Computed values

DFT-r2SCAN run on a-Mg0.6Y0.4O1.03N0.11/GaN insulator-semiconductor interface (remark: a learned potential made the glass) finished: volumetric mass density of the gate dielectric = 3.963 g/cc, optical permittivity of the dielectric = 3.600
DFT-r2SCAN run on a-Zr0.6Ga0.4O1.8/4H-SiC insulator-semiconductor interface (remark: a learned potential made the glass) finished: volumetric mass density of the gate dielectric = 5.222 g/cc, optical permittivity of the dielectric = 4.176
DFT-r2SCAN run on a-Si0.8Ta0.2O2.1/InAs insulator-semiconductor interface (remark: a learned potential made the glass; this method failed its lab check) finished: volumetric mass density of the gate dielectric = 3.264 g/cc, optical permittivity of the dielectric = 2.460
DFT-r2SCAN run on a-Y0.7Al0.3O1.5/GaN insulator-semiconductor interface (remark: a learned potential made the glass) finished: volumetric mass density of the gate dielectric = 4.474 g/cc, optical permittivity of the dielectric = 3.484
DFT-r2SCAN run on amorphous Y0.9Hf0.1O1.55 on SiGe3 (remark: a learned potential made the glass; this method failed its lab check) finished: volumetric mass density of the gate dielectric = 5.398 g/cc, optical permittivity of the dielectric = 3.821
DFT-r2SCAN run on a-Lu0.7Al0.3O1.5/4H-SiC insulator-semiconductor interface (remark: a learned potential made the glass) finished: volumetric mass density of the gate dielectric = 7.566 g/cc, optical permittivity of the dielectric = 3.361
DFT-r2SCAN run on amorphous Hf0.5Ti0.5O1.71N0.19 on 4H-SiC (remark: a learned potential made the glass) finished: volumetric mass density of the gate dielectric = 6.417 g/cc, optical permittivity of the dielectric = 4.848
DFT-r2SCAN run on a-La0.7Zn0.3O1.16N0.13/GaN insulator-semiconductor interface (remark: a learned potential made the glass) finished: volumetric mass density of the gate dielectric = 5.847 g/cc, optical permittivity of the dielectric = 4.362